Computed values

When a polar o-phase (Pca21) HfO₂ (001) film with 8 layers of metal ions and vacuum on both sides (polar axis along c, 2 H₂O adsorbed on each surface and 1 H⁺ transferred from the positive to the negative surface per 26 Å² cell) is calculated with PBEsol on r²SCAN+rVV10 geometries (remark: not checked against measurements), the E_surf (mean of both faces, relative to the crystal and free H2O at 0 K) is -0.29 J/m^2, the relative energy ΔE taking the bulk m-phase (P21/c) and isolated H₂O at 0 K as zero is 0.4 meV per cation and the energy of the parent bulk crystal relative to the bulk monoclinic (P21/c) phase is 60.0 meV per cation.